Computed values

optB88-vdW//r²SCAN+rVV10 predicts that the reaction Hf(NMe2)4 → Hf(NMe2)3* + NMe2* (Hf(NMe2)4 = tetrakis(dimethylamido)hafnium) at a full inhibitor layer of ethanethiol (bound by EtSH → C2H5S* + ½ H2; 6.1 per nm²), less one molecule per cell, on bare W(110) (1.48 nm² cell) (remark: not checked against measurements) has a ΔE_r for forming the adsorbed products from the non-interacting reactants of 0.60 eV. RPBE//rev-vdW-DF2 predicts that the surface reaction TiCl₄(ads) + H(ads) → TiCl₃(ads) + HCl(ads) on γ-TiAl(110), Al-terminated (remark: this method puts whole depositions too far uphill; may include the slab's own magnetism) has a ΔE_rxn (species adsorbed separately) of 1.73 eV. rev-vdW-DF2 gives the decomposition of surface-bound CH₃N(C)CH₂C(CH₂)O to surface-bound CH₃N(C)CH₂C(CH)O and hydrogen adatom on Ni(111) (remark: not checked against measurements) a ΔE_rxn (species adsorbed separately) of 0.03 eV. r²SCAN+rVV10 predicts that the reaction [C4H12NSi]* + Ru(cymene)(chd) → [C4H12NSi]Ru(cymene)* + chd (Ru(cymene)(chd) = (1,3-cyclohexadiene)(p-cymene)ruthenium) at a full inhibitor layer of bis(dimethylamino)dimethylsilane (bound by SiMe2(NMe2)2 + H* → SiC4H12N* + C2H7N; 2.1 per nm²), less one molecule per cell, on a-SiO₂ slab with 4.1 surface OH per nm² (1.45 nm² cell) (remark: not checked against measurements; one patch of a glass that a learned potential made; other bonds change too; the reference layer relaxed to a lower form; the separated products may be too high; the slab has a lower form) has a reaction energy from the separated reactants to the separated products of 1.44 eV. r²SCAN+rVV10 gives the reaction MoO2Br2 → MoO2Br* + Br* on bare (111) face of platinum (1.07 nm² cell) (remark: not checked against measurements; its electronic state is in doubt) a ΔE_r for forming the adsorbed products from the non-interacting reactants of -2.46 eV. r²SCAN+rVV10 predicts that the reaction AlMe3 → AlMe2* + Me* (AlMe3 = trimethylaluminium) at a full inhibitor layer of (dimethylamino)trimethylsilane (bound by SiMe3(NMe2) → SiC5H14N* + ½ H2; 1.9 per nm²), less one molecule per cell, on bare (0001) face of ruthenium (1.57 nm² cell) (remark: not checked against measurements) has a ΔE_r for forming the adsorbed products from the non-interacting reactants of -2.27 eV. HSE06-D3(BJ)//r²SCAN+rVV10 gives the reaction MoOF4 → MoOF3* + F* on a-Ta₂O₅ slab with 4.7 surface OH per nm² (1.27 nm² cell) (remark: not checked against measurements; one patch of a glass that a learned potential made; the slab has a lower form) a ΔE_r for forming the adsorbed products from the non-interacting reactants of -1.13 eV. r²SCAN+rVV10//rev-vdW-DF2 gives the surface step MoO₂I₂* + B* → MoO₂I* + BI* on the (110) face of molybdenum (remark: this method puts whole depositions too far uphill; a bond is so stretched that an adsorbate may be little more than its pieces) a ΔE_rxn (species adsorbed separately) of 0.80 eV. optB88-vdW//rev-vdW-DF2 gives splitting of chemisorbed CH₃CH into adsorbed CH₂CH and a hydrogen adatom on Si-terminated WSi₂(112) with the tetragonal structure (remark: not checked against measurements; the surface itself rearranges) a ΔE_rxn (species adsorbed separately) of -0.05 eV. rev-vdW-DF2 predicts that the reaction MoCp2* → Mo(cyclo[CCHCHCHCH])(Cp)* + H* on Si-terminated tetragonal MoSi2(112) (remark: this method puts whole depositions too far uphill) has a ΔE_rxn (species adsorbed separately) of -0.98 eV. RPBE//rev-vdW-DF2 predicts that the reaction RhF6* + AlH3* → RhF5* + AlH3F* on Rh(111) (remark: this method puts whole depositions too far uphill) has a ΔE_rxn (species adsorbed separately) of -3.01 eV. RPBE//rev-vdW-DF2 predicts that the reaction Ti(CH3C(CH2)CH3)(N(CH3)2)2Cl* → Ti(N(CH3)2)2Cl* + CH3C(CH2)CH3* on Al-terminated Al3Ti(110) (remark: this method puts whole depositions too far uphill) has a ΔE_rxn (species adsorbed separately) of -1.07 eV. RPBE//r²SCAN+rVV10 predicts that the reaction N (adatom) + P (top layer) → N (top layer) + P (adatom) (an adatom's exchange into the top layer) on GaP(110) surface without adsorbates (1.25 nm² cell) (remark: not checked against measurements) has a Δ_rE of 0.65 eV and an E_rxn to the product, at the best site located of -0.22 eV. RPBE//rev-vdW-DF2 gives the reaction cyclo[CH(SiCl)CHCHCHCH]* → cyclo[CH(Si)CHCHCHCH]* + Cl* on Si-terminated ZrSi2(021) (axes c < a < b) (remark: not checked against measurements) a ΔE_rxn (species adsorbed separately) of -0.96 eV. optB88-vdW//r²SCAN+rVV10 predicts that the reaction O-H* + HfI4 → O-HfI3* + HI on amorphous MoO₃ slab with a surface OH density of 4.1 per nm², modeling the native oxide on molybdenum (1.46 nm² cell) (remark: not checked against measurements; one patch of a glass that a learned potential made) has a ΔE_r for forming the adsorbed products from the non-interacting reactants of -1.32 eV. r²SCAN+rVV10 predicts that the reaction O-H* + Hf(MeCp)2Me(OMe) → O-Hf(MeCp)2Me* + MeOH (Hf(MeCp)2Me(OMe) = methoxo(methyl)bis(methylcyclopentadienyl)hafnium) at a full inhibitor layer of trimethoxy(propyl)silane (bound by Si(nPr)(OMe)3 + H* → SiC5H13O2* + CH4O; 2.5 per nm²), less one molecule per cell, on a-HfO₂ slab with 6.7 surface OH per nm² (1.19 nm² cell) (remark: not checked against measurements; one patch of a glass that a learned potential made; the separated products may be too high) has a reaction energy from the separated reactants to the separated products of 1.07 eV. HSE06-D3(BJ)//r²SCAN+rVV10 gives the reaction CH3* + H* → CH4(g) (recombinative desorption) at two bonded surface atoms (Sc-CH3 and N-H) on otherwise bare GaN(10-10) (1.32 nm² cell) (remark: not checked against measurements) a ΔE to the non-interacting products (reaction energy) of 0.77 eV. rev-vdW-DF2 gives the reaction CH3C(CH2)O* → CH3CO* + CH2* on Cu(111) (remark: not checked against measurements) a ΔE_rxn (species adsorbed separately) of 1.52 eV. r²SCAN+rVV10//rev-vdW-DF2 predicts that the reaction CH3CCH* → CH3CC* + H* on Si-terminated MnP-type RhSi(011) (axes b < a < c) (remark: not checked against measurements) has a ΔE_rxn (species adsorbed separately) of 0.57 eV. PBE0-D3(BJ) on r²SCAN+rVV10 geometries gives the reaction B-N + H2 → B-H + H-N of one molecule with one B-N bond in non-crystalline sp² BN (at one 1.48 Å bond picked for a low transition state, with the attacked B bonded to 3 N, and the leaving N to 3 B at angles of 102° and 143° to the bond) (remark: the same calculation in r2SCAN+rVV10 missed its lab check on reaction energies; the glass is a bond-switching model; other bonds change too) an energy change on reaction, starting from the free gas and the gas-free glass (negative when favoured) of -1.77 eV. rev-vdW-DF2 predicts that the reaction Ti(CH3CH(CH3)O)2(NH)* + H* → Ti(CH3CH(CH3)O)(NH)* + CH3CH(CH3)OH* on N/Ti-terminated TiN(100) (remark: this method puts whole depositions too far uphill) has a ΔE_rxn (species adsorbed separately) of 1.38 eV. optB88-vdW//rev-vdW-DF2 predicts that the reaction BHN(C(CH3)(NCH(CH3)2))(CH(CH3)2)* → BN(C(CH3)(NCH(CH3)2))(CH(CH3)2)* + H* on Co(0001) (remark: not checked against measurements) has a ΔE_rxn (species adsorbed separately) of -0.31 eV. optB88-vdW//rev-vdW-DF2 predicts that the reaction CoCp(CO)* → Co(Cp)* + CO* on Co/Si-terminated CoSi(100) (remark: this method puts whole depositions too far uphill) has a ΔE_rxn (species adsorbed separately) of -0.66 eV. rev-vdW-DF2 predicts that the elementary step Ta(NH₃)F₂* → Ta(NH₂)F₂* + H* on the N-terminated (10-11) surface of ε-phase TaN (remark: this method puts whole depositions too far uphill) has a ΔE_rxn (species adsorbed separately) of -1.41 eV.